| Formula | Case | Theory | Remark | Principal ¹¹⁹Sn hyperfine coupling constant of smallest magnitude [MHz] | Intermediate-magnitude principal value of the ¹¹⁹Sn hyperfine tensor [MHz] | Largest-magnitude principal value of the ¹¹⁹Sn hyperfine tensor [MHz] |
|---|---|---|---|---|---|---|
| cassiterite (SnO₂) | gallium substitutional on tin, charge 0, spin 1/2, about C2v symmetry, nucleus: Sn with 6 O at 2.05 to 2.09 Å, 4.75 Å from the atom with the most spin | HSE06 | the isotropic part lacks core polarization | 11.3 | 11.3 | 12.6 |